{"formula": "Nb4GaC3 (0001) surface", "sg": "P63/mmc", "case": "slab: large", "xc": "RPBE", "adsorption energy of O by RPBE [eV]": -1.843}
{"formula": "ScAuZn", "sg": "Cmcm", "xc": "DFT (r2SCAN)", "volume [Å³/atom]": 18.0}
{"formula": "LaPt2Zn4", "sg": "P42/mnm", "xc": "DFT (r2SCAN)", "volume [Å³/atom]": 17.6}
{"formula": "K3VSe4", "sg": "I-42m", "xc": "r2SCAN+rVV10", "volume [Å³/atom]": 38.8}
{"formula": "ordered Ga1.5Al0.5O3", "sg": "R-3", "xc": "DFT (r2SCAN)", "volume [Å³/atom]": 9.3}
{"formula": "Zr3S", "sg": "Cmcm", "xc": "DFT (r2SCAN)", "net moment [μB/atom]": 0.00}
{"formula": "ZrMo2O8", "sg": "C2/m", "xc": "r2SCAN+rVV10", "lowest optical vibration at Γ [cm⁻¹]": 81, "highest vibration at Γ, with the longitudinal shift [cm⁻¹]": 992, "static permittivity across the layers": 13.14}
{"formula": "NaSbF6", "sg": "Fm-3m", "xc": "G0W0 from r2SCAN", "calculated band gap by G0W0 [eV]": 11.09}
{"formula": "Hf2Zr3N4", "sg": "P-3m1", "xc": "DFT (r2SCAN)", "energy of formation [eV/atom]": -1.73}
{"formula": "Cu2HgIn2S5", "sg": "Cm", "case": "Zn on the Cu site", "xc": "a hydrogen-like model (on r2SCAN's band mass)", "remark": "a hydrogen-like estimate", "defect's donor level, below the conduction-band bottom [eV]": 0.01, "defect's deepest level, from the nearer band edge [eV]": 0.01}
{"formula": "Sc2Ni2Al", "sg": "P4/mbm", "xc": "DFT (r2SCAN)", "net moment [μB/atom]": 0.00}
{"formula": "Hf7N8", "sg": "P-1", "case": "(212) surface", "xc": "the study of adsorption in HSE06 (starting from r2SCAN's structures)", "adsorption energy of H by HSE06 [eV]": -0.41, "adsorption energy of S by HSE06 [eV]": -1.43, "adsorption energy of H less that of S by HSE06 [eV]": 1.02}
{"formula": "Fe2Al13", "sg": "P-1", "xc": "DFT (r2SCAN)", "volume [Å³/atom]": 14.9}
{"formula": "Be2Sn2As3P", "sg": "C2", "xc": "DFT (r2SCAN)", "bulk modulus [GPa]": 71}
{"formula": "Tm4Ga3Si", "sg": "Pmm2", "xc": "DFT (r2SCAN)", "shear modulus [GPa]": 57, "Young's modulus [GPa]": 140}
{"formula": "TiTa2O6", "sg": "P-1", "case": "(-211) surface", "xc": "DFT (r2SCAN)", "remark": "perhaps lowered by a distortion", "surface energy [J/m2]": 1.45}
{"formula": "ZnRh2O4 spinel", "xc": "hybrid DFT (HSE06)", "net moment [μB/atom]": 0.00}
{"formula": "Nb3Ir", "sg": "Pm-3n", "case": "(211) surface", "xc": "r2SCAN+rVV10", "work function [eV]": 4.10}
{"formula": "MgHg2Se3", "sg": "Imm2", "case": "temperature: 300, doping: 20", "xc": "r2SCAN with spin-orbit coupling", "peak power factor with electrons at 300 K for 10 fs [μW/(cm K²)]": 1.0, "peak power factor with electrons at 300 K for 10 fs along the best axis [μW/(cm K²)]": 1.1, "conductivity mass with 10²⁰ holes per cm³ at 300 K [mₑ]": 0.83, "peak power factor with holes at 300 K for 10 fs [μW/(cm K²)]": 7.9, "peak power factor with holes at 300 K for 10 fs along the best axis [μW/(cm K²)]": 11.4}
{"formula": "TiMoRe2", "sg": "Fm-3m", "xc": "DFT (r2SCAN)", "shear modulus [GPa]": 147, "Young's modulus [GPa]": 377}
{"formula": "MnTa2Te6", "sg": "C2/m", "xc": "r2SCAN+rVV10", "density [g/cm³]": 8.12, "energy above competing phases [meV/atom]": 21, "cohesive energy [eV/atom]": 4.27, "states at Fermi level [per eV per atom]": 0.42}
{"formula": "In2SnO5", "sg": "Pnnm", "xc": "DFT (r2SCAN)", "net moment [μB/atom]": 0.00}
{"formula": "Ca3Se2S", "sg": "Immm", "xc": "DFT (r2SCAN)", "volume [Å³/atom]": 25.1}
{"formula": "TmCuGa", "sg": "Pnma", "xc": "DFT (r2SCAN)", "mean energy of a set of vacancies [eV]": 1.89}
{"formula": "NiPdSi2 (110) surface", "sg": "Pmc21", "xc": "RPBE", "adsorption energy of H by RPBE [eV]": -0.50}
{"formula": "DyPtBi", "sg": "F-43m", "xc": "revTPSS", "volume [Å³/atom]": 24.5}
{"formula": "CaCdBi2", "sg": "I4/mmm", "xc": "DFT (r2SCAN)", "energy of formation [eV/atom]": -0.50}
{"formula": "Ti3NbC", "sg": "C2/m", "xc": "DFT (r2SCAN)", "energy of formation [eV/atom]": -0.35}
{"formula": "ZnHfN2", "sg": "P3m1", "xc": "hybrid DFT (HSE06)", "calculated least direct gap [eV]": 3.77, "calculated band gap with spin-orbit coupling [eV]": 3.32}
{"formula": "ordered Hg0.75Cd0.25Se", "sg": "Pmn21", "xc": "r2SCAN+rVV10", "bulk modulus [GPa]": 52}
{"formula": "ordered Hf0.75Zr0.25N", "sg": "P63/mmc", "xc": "DFT (PBEsol)", "shear modulus [GPa]": 172, "Young's modulus [GPa]": 429}
{"formula": "WO3", "sg": "P21/c", "case": "interstitial Zn", "xc": "the study of a defect in HSE06 (with r2SCAN's lattice and size correction)", "defect's deepest level by HSE06, from the nearer band edge [eV]": 0.41}